Computed values

the clean, atomically smooth (411) surface of body-centered cubic molybdenum (primitive surface cell) was studied in PBEsol + Boltzmann transport (remark: the same calculation in r2SCAN missed its lab check), where its diffusivity of surface scattering, 1 - p (0 if perfectly specular) equals 0.588, its Δρ·d per surface, thick-film limit, averaged over current directions equals 7.02 μΩ cm nm, its surface-scattering contribution to the resistivity–thickness product per surface, thick-film limit, current along [01-1] equals 7.81 μΩ cm nm, its surface-scattering contribution to the resistivity–thickness product per surface, thick-film limit, current along [1-2-2] equals 6.23 μΩ cm nm, its drift-momentum loss fraction 1 − p on electron scattering, as calculated before relaxation (specular = 0) equals 0.557 and its thickness-normalized surface resistivity contribution, Δρ·t per surface, thick film, hypothetical perfectly diffuse surface equals 11.94 μΩ cm nm.

PtSi (010) face, MnP-type, carrying 8.2 deposited oxygen atoms per square nanometre, put down at random and annealed (mean of 2 samples, 134 Å² surface cell) was studied in LAK + Boltzmann transport (remark: the same calculation in r2SCAN missed its lab check on pure metals), where its diffusivity of surface scattering, 1 - p (0 if perfectly specular) equals 0.645, its Δρ·d per surface, thick-film limit, averaged over current directions equals 18.49 μΩ cm nm, its surface-scattering contribution to the resistivity–thickness product per surface, thick-film limit, current along [100] equals 19.97 μΩ cm nm and its surface-scattering contribution to the resistivity–thickness product per surface, thick-film limit, current along [001] equals 17.01 μΩ cm nm.

flat, uncontaminated (10-11) face of C40 TaSi2 with Si as the outermost layer (cut with its top layer 0.67 Å above the next (Si) layer, primitive surface cell) was studied in r2SCAN + Boltzmann transport (remark: this method missed its lab check on pure metals; a lower electronic state was found but not used), where its diffusivity of surface scattering, 1 - p (0 if perfectly specular) equals 0.519, its Δρ·d per surface, thick-film limit, averaged over current directions equals 20.70 μΩ cm nm, its surface-scattering contribution to the resistivity–thickness product per surface, thick-film limit, current along [1-210] equals 14.51 μΩ cm nm, its surface-scattering contribution to the resistivity–thickness product per surface, thick-film limit, current along [10-1-2] equals 26.84 μΩ cm nm, its drift-momentum loss fraction 1 − p on electron scattering, as calculated before relaxation (specular = 0) equals 0.546 and its thickness-normalized surface resistivity contribution, Δρ·t per surface, thick film, hypothetical perfectly diffuse surface equals 39.87 μΩ cm nm.

Within PBEsol + Boltzmann transport, flat, clean (001) facet of CrB-structured HfAl (primitive surface cell) (remark: the same calculation in r2SCAN missed its lab check on pure metals) is found to have a diffusivity of surface scattering, 1 - p (0 if perfectly specular) of 0.058, a Δρ·d per surface, thick-film limit, averaged over current directions of 1.32 μΩ cm nm, a surface-scattering contribution to the resistivity–thickness product per surface, thick-film limit, current along [100] of 0.45 μΩ cm nm, a surface-scattering contribution to the resistivity–thickness product per surface, thick-film limit, current along [010] of 2.19 μΩ cm nm, a drift-momentum loss fraction 1 − p on electron scattering, as calculated before relaxation (specular = 0) of 0.090 and a thickness-normalized surface resistivity contribution, Δρ·t per surface, thick film, hypothetical perfectly diffuse surface of 22.77 μΩ cm nm.

CsCl-type RuAl(110) with an ordered adlayer of one H atom per primitive surface cell (primitive surface cell) was studied in LAK + Boltzmann transport (remark: the same calculation in r2SCAN missed its lab check on pure metals; the layer's order was imposed; the layer has no moiré or disorder to scatter from), where its diffusivity of surface scattering, 1 - p (0 if perfectly specular) equals 0.426, its Δρ·d per surface, thick-film limit, averaged over current directions equals 4.66 μΩ cm nm, its surface-scattering contribution to the resistivity–thickness product per surface, thick-film limit, current along [001] equals 0.38 μΩ cm nm and its surface-scattering contribution to the resistivity–thickness product per surface, thick-film limit, current along [1-10] equals 9.02 μΩ cm nm.

Within r2SCAN + Boltzmann transport, Al-terminated C2/m CuAl(001) with a flat, clean surface (cut with its top layer 0.22 Å above the next (Al) layer, termination variant 1, 146 Å² surface cell, cell with β = 125°) (remark: this method missed its lab check on pure metals; the bare face reconstructs in this cell) is found to have a diffusivity of surface scattering, 1 - p (0 if perfectly specular) of 0.568, a Δρ·d per surface, thick-film limit, averaged over current directions of 13.32 μΩ cm nm, a surface-scattering contribution to the resistivity–thickness product per surface, thick-film limit, current along [010] of 9.40 μΩ cm nm, a surface-scattering contribution to the resistivity–thickness product per surface, thick-film limit, current along [100] of 17.23 μΩ cm nm, a drift-momentum loss fraction 1 − p on electron scattering, as calculated before relaxation (specular = 0) of 0.446 and a thickness-normalized surface resistivity contribution, Δρ·t per surface, thick film, hypothetical perfectly diffuse surface of 23.45 μΩ cm nm.

Within r2SCAN + Boltzmann transport, I4/mmm Pt2Si(112) under a thin melt-quenched TiN layer (layer of 44 atoms per nm², mean of 2 samples, 137 Å² surface cell) (remark: this method missed its lab check on pure metals; a learned potential made the layer; so thin a layer can crystallize, which makes the result depend on the cell) is found to have a diffusivity of surface scattering, 1 - p (0 if perfectly specular) of 0.957, a Δρ·d per surface, thick-film limit, averaged over current directions of 28.70 μΩ cm nm, a surface-scattering contribution to the resistivity–thickness product per surface, thick-film limit, current along [11-1] of 25.82 μΩ cm nm and a surface-scattering contribution to the resistivity–thickness product per surface, thick-film limit, current along [1-10] of 31.51 μΩ cm nm.

the (111) surface of fcc iridium roughened by randomly placing 0.75 ML of iridium atoms on lattice sites (mean of 2 samples, 102 Å² surface cell) was studied in LAK + Boltzmann transport (remark: the same calculation in r2SCAN missed its lab check), where its diffusivity of surface scattering, 1 - p (0 if perfectly specular) equals 0.845 and its resistivity size-effect coefficient per surface, Δρ × t, thick-film limit equals 5.00 μΩ cm nm.

Mo/Si-terminated A15 Mo3Si(100) with 8.4 O atoms per nm², deposited at random and annealed (mean of 2 samples, 95 Å² surface cell) was studied in r2SCAN + Boltzmann transport (remark: this method missed its lab check on pure metals), where its diffusivity of surface scattering, 1 - p (0 if perfectly specular) equals 0.685, its Δρ·d per surface, thick-film limit, averaged over current directions equals 13.66 μΩ cm nm, its Δρ·t per surface in the large-thickness limit (current along the higher-conductivity of two perpendicular in-plane axes) equals 12.88 μΩ cm nm and its additional resistivity × thickness (Δρ·t) due to one surface of a thick film, with current flowing along the higher-resistance of two perpendicular surface axes equals 14.47 μΩ cm nm.

Within PBEsol + Boltzmann transport, Pd-terminated Fe2P-type Pd2Si(11-20) with a flat, clean surface (cut with its top layer 0.44 Å above the next (Pd) layer, primitive surface cell) (remark: the same calculation in r2SCAN missed its lab check on pure metals) is found to have a diffusivity of surface scattering, 1 - p (0 if perfectly specular) of 0.172, a Δρ·d per surface, thick-film limit, averaged over current directions of 5.74 μΩ cm nm, a surface-scattering contribution to the resistivity–thickness product per surface, thick-film limit, current along [0001] of 4.04 μΩ cm nm, a surface-scattering contribution to the resistivity–thickness product per surface, thick-film limit, current along [1-100] of 7.44 μΩ cm nm, a drift-momentum loss fraction 1 − p on electron scattering, as calculated before relaxation (specular = 0) of 0.222 and a thickness-normalized surface resistivity contribution, Δρ·t per surface, thick film, hypothetical perfectly diffuse surface of 33.28 μΩ cm nm.

Within r2SCAN + Boltzmann transport, Si-terminated fluorite NiSi2(111) under a thin melt-quenched Si3N4 layer (layer of 51 atoms per nm², mean of 2 samples, cut with its top layer 0.78 Å above the next (Ni) layer, 151 Å² surface cell) (remark: this method missed its lab check on pure metals; a learned potential made the layer) is found to have a diffusivity of surface scattering, 1 - p (0 if perfectly specular) of 0.740 and a resistivity size-effect coefficient per surface, Δρ × t, thick-film limit of 22.44 μΩ cm nm.

MnP-type NiSi(010) carrying a lone S adsorbate in every surface cell (114 Å² surface cell) was studied in r2SCAN + Boltzmann transport (remark: this method missed its lab check on pure metals), where its diffusivity of surface scattering, 1 - p (0 if perfectly specular) equals 0.652, its Δρ·d per surface, thick-film limit, averaged over current directions equals 14.14 μΩ cm nm, its surface-scattering contribution to the resistivity–thickness product per surface, thick-film limit, current along [100] equals 10.69 μΩ cm nm, its surface-scattering contribution to the resistivity–thickness product per surface, thick-film limit, current along [001] equals 17.60 μΩ cm nm, its diffuse surface scattering cross section per defect equals 29.5 Å² and its surface-defect resistivity increase times thickness, referred to the clean surface, per 1 nm⁻² of defects equals 6.40 μΩ cm nm.

Within LAK + Boltzmann transport, O-covered fcc Al(100), 7.8 O atoms nm⁻², random deposition followed by annealing (mean of 2 samples, 128 Å² surface cell) (remark: the same calculation in r2SCAN missed its lab check) is found to have a diffusivity of surface scattering, 1 - p (0 if perfectly specular) of 0.741 and a resistivity size-effect coefficient per surface, Δρ × t, thick-film limit of 8.59 μΩ cm nm.

Within PBEsol + Boltzmann transport, PdSi (010) face, MnP-type, carrying 14.6 deposited oxygen atoms per square nanometre, put down at random and annealed (mean of 2 samples, 137 Å² surface cell) (remark: the same calculation in r2SCAN missed its lab check on pure metals) is found to have a diffusivity of surface scattering, 1 - p (0 if perfectly specular) of 0.837, a Δρ·d per surface, thick-film limit, averaged over current directions of 19.59 μΩ cm nm, a surface-scattering contribution to the resistivity–thickness product per surface, thick-film limit, current along [100] of 13.73 μΩ cm nm and a surface-scattering contribution to the resistivity–thickness product per surface, thick-film limit, current along [001] of 25.51 μΩ cm nm.

Si-terminated fluorite CoSi2(111) with one surface Si vacancy per cell (cut with its top layer 0.77 Å above the next (Co) layer, 147 Å² surface cell) was studied in LAK + Boltzmann transport (remark: the same calculation in r2SCAN missed its lab check on pure metals), where its diffusivity of surface scattering, 1 - p (0 if perfectly specular) equals 0.687, its resistivity size-effect coefficient per surface, Δρ × t, thick-film limit equals 13.09 μΩ cm nm, its diffuse surface scattering cross section per defect equals 57.1 Å² and its surface-defect resistivity increase times thickness, referred to the clean surface, per 1 nm⁻² of defects equals 10.88 μΩ cm nm.

Mo-terminated A15 Mo3Al(110) with a flat, clean surface (cut with its top layer 0.87 Å above the next (Al) layer, primitive surface cell) was studied in PBEsol + Boltzmann transport (remark: the same calculation in r2SCAN missed its lab check on pure metals), where its diffusivity of surface scattering, 1 - p (0 if perfectly specular) equals 0.199, its Δρ·d per surface, thick-film limit, averaged over current directions equals 4.70 μΩ cm nm, its surface-scattering contribution to the resistivity–thickness product per surface, thick-film limit, current along [001] equals 3.73 μΩ cm nm, its surface-scattering contribution to the resistivity–thickness product per surface, thick-film limit, current along [1-10] equals 5.69 μΩ cm nm, its drift-momentum loss fraction 1 − p on electron scattering, as calculated before relaxation (specular = 0) equals 0.189 and its thickness-normalized surface resistivity contribution, Δρ·t per surface, thick film, hypothetical perfectly diffuse surface equals 23.60 μΩ cm nm.